Calculated properties

* tetragonal YNi4Sb2 (yttrium nickel antimonide) in P42/mnm, No. 136, (100) facet, 7.4 Å thick: DFT (PBEsol) surface formation energy 1.48 J/m2
* (101)-oriented tetragonal intermetallic Au2Sn surface in I4/mmm, No. 139, 6.8 Å thick: DFT (PBEsol) surface formation energy 0.55 J/m2
* (001)-oriented orthorhombic intermetallic Au4Ag3 surface in Immm, No. 71, 10.0 Å thick: r2SCAN meta-GGA surface formation energy 1.11 J/m2
* (101)-oriented tetragonal intermetallic Hf4FePt surface in P4/mcc, No. 124, 6.3 Å thick: r2SCAN meta-GGA surface formation energy 2.02 J/m2
* La4N2O3 in C2/m, (010) surface, 5.5 Å film: r2SCAN meta-GGA surface formation energy 1.23 J/m2
* (001)-oriented orthorhombic intermetallic LaRuIn4 surface in Pmma, No. 51, 14.8 Å thick: r2SCAN meta-GGA surface formation energy 0.97 J/m2
* (10-10)-oriented trigonal intermetallic NiCuAl4 surface in P-3m1, No. 164, 7.3 Å thick: MACE-MPA-0 (machine-learned potential) surface formation energy 1.02 J/m2
* Mg3Y3PtPd2 in P-62m, (10-10) surface, 19.0 Å film: DFT (PBEsol) surface formation energy 1.25 J/m2
* (010)-oriented monoclinic intermetallic ScZr2Au6 surface in C2/m, No. 12, 15.3 Å thick: HSE06 hybrid DFT (remark: doubtful: it includes the strain energy of another functional's geometry) surface formation energy 1.03 J/m2
* (110)-oriented tetragonal intermetallic Ti4WCo3 surface in P4/mmm, No. 123, 10.7 Å thick: EAM (force field) surface formation energy 1.77 J/m2
* AgCu3 in Imma, (001) surface, 14.8 Å film: HSE06 hybrid DFT (remark: doubtful: it includes the strain energy of another functional's geometry) surface formation energy 0.92 J/m2
* AgSnBi in R-3m, (11-20) surface, 9.0 Å film: HSE06 hybrid DFT (remark: doubtful: it includes the strain energy of another functional's geometry) surface formation energy 0.53 J/m2